Simulation summary

| Crystal | Theory | Result |
|---|---|---|
| Pd in place of one Co atom 3.0 Å below the Co/Si-terminated CoSi(100) surface | rev-vdW-DF2 | height of Pd relative to the top atomic plane of the clean surface -3.00 Å; shift of Pd from its lattice site 0.06 Å; Pd–Si nearest-neighbour distance 2.42 Å; Pd–Co nearest-neighbour distance 2.70 Å; QTAIM charge of Pd -0.83 e; maximum relaxation distance of any host atom 0.21 Å |
| one palladium atom replacing a host atom 4.0 Å beneath the (111) face of ferromagnetic nickel | rev-vdW-DF2 | height of Pd relative to the top atomic plane of the clean surface -3.97 Å; shift of Pd from its lattice site 0.04 Å; Pd–Ni nearest-neighbour distance 2.51 Å; QTAIM charge of Pd -0.31 e; magnetic moment change of the slab -0.2 μ_B; maximum relaxation distance of any host atom 0.10 Å |